{"formula": "interstitial H near SiO₂ on Si-strained Si₀.₇₅Ge₀.₂₅(110)", "case": "9.4 Å into Si₀.₇₅Ge₀.₂₅ from interface 2, bonded to 1 Ge + 1 Si at charge +1 and to 1 Si at charge -1", "xc": "r2SCAN", "remark": "one site in one model; includes a wider rearrangement of the stack; its depth differs with its charge; the same calculation in HSE06 missed its lab check", "transition level above valence band of Si0.75Ge0.25 (+1/-1) [eV]": 0.31}
{"formula": "Zn on Si's site near the interface of pseudomorphic Si0.75Ge0.25 on Si(001)", "case": "site with 4 bonded Si neighbours, 2.0 Å into Si from interface 1", "xc": "HSE06", "remark": "one site in one model; this method missed its lab check", "transition level above valence band of Si0.75Ge0.25 (0/-1) [eV]": 0.04, "transition level below conduction band of Si0.75Ge0.25 (0/-1) [eV]": 0.87, "transition level above valence band of Si (0/-1) [eV]": 0.30, "transition level below conduction band of Si (0/-1) [eV]": 0.83, "transition level above valence band of Si0.75Ge0.25 (-1/-2) [eV]": 0.41, "transition level below conduction band of Si0.75Ge0.25 (-1/-2) [eV]": 0.51}
{"formula": "a Ge vacancy near the interface of HfO2/SiO2 on Si0.75Ge0.25(001) strained to Si", "case": "7.3 Å into the Si0.75Ge0.25 from interface 4, the lower (001) face of Si0.75Ge0.25 against SiO2, at a site bonded to 1 Ge + 3 Si", "xc": "HISS", "remark": "one site in one model; the defect moves or rebonds away from this site; not converged with the cell's size; the same calculation in HSE06 missed its lab check", "transition level above valence band of Si0.75Ge0.25 (0/-1) [eV]": 0.41, "transition level above valence band of Si0.75Ge0.25 (-1/-2) [eV]": 0.91}